Calculated properties

Compound	System	Theory	Remark	Result
Ru(CH3NC(CH3)NCH2)(Me-amd)(CO)2 adsorbed on Ru(0001) precovered with 12.6 Si per nm²	1.59 nm² cell, Me-amd: N,N'-dimethylacetamidinate	rev-vdW-DF2	the surface itself rearranges; the layer rearranges into a higher form than its reference, and a lower one may exist; an adsorbed state may be short-lived; the layer has a lower arrangement that the search missed; the search may have missed a lower arrangement of the layer	shortest adsorbate-to-substrate Ru–Si bond distance 2.53 Å; shortest adsorbate-to-substrate C–Si bond distance 1.96 Å; shortest adsorbate-to-substrate N–Si bond distance 1.80 Å; max. Ru-N bond length (adsorbate) 2.17 Å; max. C-N bond length (adsorbate) 1.50 Å; longest C-C bond length in the adsorbate 1.52 Å
In-Ga-O in the amorphous phase (In:Ga at. ratio 2:1)	O atom (neighbours Ga at 2.03 Å (which has 6 O), In at 2.06 Å (6 O), In at 2.14 Å (6 O), In at 2.65 Å (6 O)), defect-free, melt-quenched sample 3, broadened by 1 eV, energy scale aligned to the experimental peak of ZnO	LAK with a full core hole on r2SCAN geometries	not checked against measurements; a learned potential made the glass	oxygen K-edge photoabsorption cross section at peak 1 of 3 0.70 Mb; peak absorption cross section at the oxygen K edge (2nd peak out of 3) 0.81 Mb; O K-edge XANES peak cross-section (peak 3 of 3) 0.97 Mb
a Si dangling bond (backed by two C and one N) with added Br near the interface of nitrided SiO2 on 4H-SiC(11-20)	0.7 Å into the 4H-SiC from interface 2	HISS	one site in one model; shallow levels aren't counted; a lower structure may be missing	energetically favored charge state across the whole 4H-SiC bandgap 0.00 e
gas-phase reaction SiClI(CH3)2 + HI → SiClI2CH3 + CH4	-	transition-state theory with Eckart tunneling on ωB97M-V//ωB97X-D3(BJ)	this method missed its lab check on rates	decadic logarithm of the fraction of reactive collisions in the infinite-pressure limit at 100 °C -30.6; decadic logarithm of the fraction of reactive collisions in the infinite-pressure limit at 200 °C -25.1; decadic logarithm of the fraction of reactive collisions in the infinite-pressure limit at 300 °C -21.5; decadic logarithm of the fraction of reactive collisions in the infinite-pressure limit at 400 °C -18.9